Simulation summary

Task: estimate the PET-OMat-S (machine-learned potential) result for tetragonal Co8 Mo3 Ti1 (space group P$\bar{4}$m2).
Answer: V/N 12.0 Å³ per atom

Task: estimate the GGA-PBE result for CdZnSSe (space group P3m1) (-0.5% biaxial strain in the (0001) plane).
Answer: V/N 24.7 Å³ per atom

Q: What does GGA-PBEsol give for trigonal Al2 In1 O6 Sc1 (space group P$\bar{3}$m1) (at 9 GPa)?
A: The V/N is 10.2 Å³ per atom.

Q: What does GGA-PBEsol give for monoclinic Li1 Nb1 O2 S1 (space group Cc)?
A: The V/N is 13.2 Å³ per atom.